Simulation summary

Crystal  Symmetry  Method  Polycrystalline transverse sound velocity [km/s]  θ$_D$ from the mean sound velocity [K]
AlPd$_3$Ni$_3$Ta  Fmm2, #42  PET-OMat-S (machine-learned potential)  2.730  381.1
trimanganese silicide  R$\bar{3}$m, #166  r2SCAN meta-GGA  3.537  512.0
ordered BaTe$_{0.25}$Se$_{0.75}$  Im$\bar{3}$m, #229  DFT (PBEsol)  1.861  195.4
ordered BaMg$_{0.5}$Cd$_{0.5}$  P4/mmm, #123  BEEF-vdW  1.627  156.6